Calculated properties

When Hg2Ag3Eu (Cmmm) is calculated with DFT (PBEsol), the ΔHf is -0.22 eV atom⁻¹.